## Zr2AlN MAX phase, (10-10)-oriented surface
r²SCAN results
surface energy: 1.61 J/m2

## InGa2N3 (Cmc21)
HSE06 results
calculated least direct gap: 2.19 eV
density: 6.52 g/cm³
energy above competing phases: 38 meV/atom

## trigonal Ta4C3S2 (P3m1)
r²SCAN results
density: 10.90 g/cm³
energy above competing phases: 53 meV/atom
cohesive energy: 7.58 eV/atom
states at Fermi level: 0.34 per eV per atom

## La2BeSiO6 (Fm-3m)
r²SCAN results
shear modulus: 105 GPa
Young's modulus: 270 GPa

## tetragonal BeAl2GeN4 (I-42m)
r²SCAN results
volume: 9.9 Å³/atom

## trigonal Pd2HfS6 (palladium hafnium sulfide) (P-3m1)
G₀W₀@r2SCAN results
complexity factor of the electrons by G0W0: 9.6
electron mass by G0W0, in the lightest direction: 0.49 mₑ
electron mass by G0W0, in the heaviest direction: 4.32 mₑ
assured complexity factor of the electrons by G0W0: 8.8
assured density-of-states mass of the electrons by G0W0: 2.95 mₑ

## orthorhombic CsSn3Sb3 (cesium tin antimonide) (Pnma)
HSE06 results
volume: 38.2 Å³/atom

## tetragonal HfNb3C3N (P4/mmm)
r²SCAN results
density: 9.22 g/cm³
energy above competing phases: 12 meV/atom
cohesive energy: 7.62 eV/atom
states at Fermi level: 0.38 per eV per atom

## monoclinic Sc4Hf2Si6O19N2 (C2/m)
r²SCAN results
bulk modulus: 180 GPa

## monoclinic Na2SnS3 (sodium tin sulfide) (C2/m), (11-1)-oriented surface
r2SCAN+rVV10 results
surface energy: 0.58 J/m2

## TiTeS (P3m1)
G₀W₀@r2SCAN results
inelastic mean free path of electrons at 5 eV by G0W0: 1.2 nm
lifetime of holes at 2 eV by G0W0: 6.5 fs
inelastic mean free path of holes at 2 eV by G0W0: 3.1 nm

## orthorhombic NbV4B6 (niobium vanadium boride) (Cmmm)
r²SCAN results
volume: 9.1 Å³/atom

## CdGa2SnP4 (I-4)
HSE06+D3 results
volume: 21.9 Å³/atom

## rhombohedral Sr2N (strontium subnitride) (R-3m)
optB86b-vdW results
density: 3.64 g/cm³
energy above competing phases: -88 meV/atom
states at Fermi level: 0.33 per eV per atom
lab value: density = 3.547 g/cm³ (X-ray)

## monoclinic K8Sr4Hg4BiSb3As4 (Pm)
HSE06 with spin-orbit coupling results
band gap with spin-orbit coupling in HSE06: 0.31 eV
spin splitting at the valence edge in HSE06: 43 meV
Rashba coefficient of the valence edge in HSE06: 1.74 eV Å
share of Rashba's pattern in the valence edge's spins in HSE06: 51 %
share of the valence edge's spins on one axis in HSE06: 100 %
overall share of the valence edge's spins on one axis in HSE06: 97 %

## orthorhombic NbSiB (Pmmm)
r²SCAN results
volume: 11.8 Å³/atom